DFT results

compound; space group; case; functional; remark; result
Pu; Fddd; (010) surface, 9.7 Å film; v2-sregTM; -; N(E) within ~0.2 eV of E_F 2.675 states/eV per atom
PtNb2Se6; C2/m; -; rVV10; -; N(E) within ~0.2 eV of E_F 0.205 states/eV per atom
MgTi2C; P63/mmc; (11-20) surface, 7.7 Å film; vdW-DF3-opt2; -; N(E) within ~0.2 eV of E_F 0.971 states/eV per atom
Sc3Rh2; #164; -; r²SCAN; -; N(E) within ~0.2 eV of E_F 0.704 states/eV per atom
In3Se; R-3m; (10-10) surface, 5.7 Å film; HISS; -; N(E) within ~0.2 eV of E_F 0.261 states/eV per atom
WRh2Co; -; (100) surface slab, ~8 Å thick ({0001} of the parent hexagonal lattice), outermost Co replaced by Mo; GAM; -; "N(E) within ~0.2 eV of E_F 0.974 states/eV per atom; spin polarization P close to the Fermi level -7.00 %; highest spin magnetic moment among all atomic sites 1.308 Bohr magnetons"
LaCoGe3; #107; (100) facet, d_slab = 8.6 Å; optPBE-vdW; -; N(E) within ~0.2 eV of E_F 0.602 states/eV per atom
Mn3Ge; #194; (10-11) facet, d_slab = 12.0 Å; HSE; -; "N(E) within ~0.2 eV of E_F 0.388 states/eV per atom; spin polarization P close to the Fermi level -14.26 %; highest spin magnetic moment among all atomic sites 3.862 Bohr magnetons"
Mg5In6Al; #71; (001) facet, d_slab = 6.8 Å; r²SCAN; -; N(E) within ~0.2 eV of E_F 0.543 states/eV per atom
ZrSnSe4; #12; -; TM; -; N(E) within ~0.2 eV of E_F 0.217 states/eV per atom
Pt5Pd; #123; (110) facet, d_slab = 5.9 Å; GAM; -; N(E) within ~0.2 eV of E_F 1.996 states/eV per atom
LaCoNiP2; #119; (100) facet, d_slab = 3.8 Å; GGA-PBEsol; -; "N(E) within ~0.2 eV of E_F 0.450 states/eV per atom; highest spin magnetic moment among all atomic sites 0.000 Bohr magnetons"
ReO3; P6/mmm; (10-10) surface, 15.4 Å film; vdW-DF-cx; -; N(E) within ~0.2 eV of E_F 0.247 states/eV per atom
HfNi2Si2; #129; (100) facet, d_slab = 7.4 Å; GGA-PBEsol; -; N(E) within ~0.2 eV of E_F 0.608 states/eV per atom
Mg2Y3Sc; #123; -; r²SCAN+SOC; -; N(E) within ~0.2 eV of E_F 1.325 states/eV per atom
V3Fe2; #123; (110) facet, d_slab = 8.1 Å; r²SCAN; doubtful; "N(E) within ~0.2 eV of E_F 0.833 states/eV per atom; spin polarization P close to the Fermi level -1.14 %; highest spin magnetic moment among all atomic sites 1.955 Bohr magnetons"
Fe2Co; P-3m1; -; GGA-PBEsol; -; "N(E) within ~0.2 eV of E_F 0.439 states/eV per atom; spin polarization P close to the Fermi level -11.41 %; highest spin magnetic moment among all atomic sites 2.699 Bohr magnetons"
LaNi2Al5; #71; (010) facet, d_slab = 17.5 Å; GGA-PBEsol; -; N(E) within ~0.2 eV of E_F 0.417 states/eV per atom
HfTi2O; -; (100) surface slab, ~9 Å thick, indexed on the ordered crystal's axes; r²SCAN; -; N(E) within ~0.2 eV of E_F 0.737 states/eV per atom
HfVS2Se2; Cm; -; rVV10; -; "N(E) within ~0.2 eV of E_F 0.460 states/eV per atom; spin polarization P close to the Fermi level 81.50 %; highest spin magnetic moment among all atomic sites 1.162 Bohr magnetons"
ZrCu2Ga; Fm-3m; (110) surface, 6.5 Å film; r²SCAN+SOC; -; N(E) within ~0.2 eV of E_F 0.565 states/eV per atom
Ni4Cu; I4/m; (110) surface, 3.9 Å film; GGA-PBEsol; -; "N(E) within ~0.2 eV of E_F 1.882 states/eV per atom; spin polarization P close to the Fermi level -77.49 %; highest spin magnetic moment among all atomic sites 0.742 Bohr magnetons"
AuSn5P4; I4/mmm; (110) surface, 11.1 Å film; HSE; -; N(E) within ~0.2 eV of E_F 0.333 states/eV per atom
YScTe; P4/nmm; (100) surface, 10.5 Å film; GGA-PBEsol; -; N(E) within ~0.2 eV of E_F 0.926 states/eV per atom